Calculated properties

| Compound | Symmetry | Method | Adsorption energy of whole H2S in r2SCAN [eV] |
|---|---|---|---|
| Pd6TaCa(0 0 1) surface | No. 123 | r²SCAN | -0.64 |
| Ni3HfSi2(1 1 -3) surface | No. 12 | r²SCAN | -0.98 |
| rock-salt titanium mononitride(1 0 0) surface | - | r²SCAN | -0.35 |
| Zn2Ni9Y(0 0 1) surface | No. 127 | r²SCAN | -0.92 |